DFT results

Task: estimate the DFT (r2SCAN) result for CaIr2Zn3 in Cmcm, orthorhombic.
Answer: average atomic basin volume of calcium from Bader analysis 14.3 Å3, average atomic basin volume of iridium from Bader analysis 23.7 Å3 and average atomic basin volume of zinc from Bader analysis 14.9 Å3

Q: What does DFT (r2SCAN) give for CuLiNp2O2Te2 in P-4m2, tetragonal?
A: The average atomic basin volume of lithium from Bader analysis is 3.4 Å3, the average atomic basin volume of copper from Bader analysis is 16.8 Å3, the average atomic basin volume of neptunium from Bader analysis is 20.3 Å3, the average atomic basin volume of oxygen from Bader analysis is 12.5 Å3 and the average atomic basin volume of tellurium from Bader analysis is 36.5 Å3.

Task: estimate the DFT (r2SCAN) result for Au3CsSi in C2/m, monoclinic.
Answer: average atomic basin volume of cesium from Bader analysis 36.6 Å3, average atomic basin volume of gold from Bader analysis 27.8 Å3 and average atomic basin volume of silicon from Bader analysis 13.5 Å3

Q: What does r²SCAN+rVV10 give for AsBa3P in Cmmm, orthorhombic?
A: The average atomic basin volume of barium from Bader analysis is 32.0 Å3, the average atomic basin volume of arsenic from Bader analysis is 50.2 Å3 and the average atomic basin volume of phosphorus from Bader analysis is 45.1 Å3.

Task: estimate the r²SCAN+rVV10 result for I2S2U in C2/m, monoclinic.
Answer: average atomic basin volume of uranium from Bader analysis 20.0 Å3, average atomic basin volume of sulfur from Bader analysis 28.2 Å3 and average atomic basin volume of iodine from Bader analysis 46.2 Å3

Q: What does r²SCAN+rVV10 give for Np3PaRb4Te8 in R-3m, rhombohedral?
A: The average atomic basin volume of rubidium from Bader analysis is 29.7 Å3, the average atomic basin volume of protactinium from Bader analysis is 24.5 Å3, the average atomic basin volume of neptunium from Bader analysis is 24.4 Å3 and the average atomic basin volume of tellurium from Bader analysis is 49.6 Å3.

Task: estimate the DFT (r2SCAN) result for BiO4Yb in P2/c, monoclinic.
Answer: average atomic basin volume of ytterbium from Bader analysis 11.8 Å3, average atomic basin volume of bismuth from Bader analysis 13.1 Å3 and average atomic basin volume of oxygen from Bader analysis 12.8 Å3

Q: What does r²SCAN+rVV10 give for K2Sb2Se5 in P-1, triclinic?
A: The average atomic basin volume of potassium from Bader analysis is 23.3 Å3, the average atomic basin volume of antimony from Bader analysis is 28.3 Å3 and the average atomic basin volume of selenium from Bader analysis is 35.4 Å3.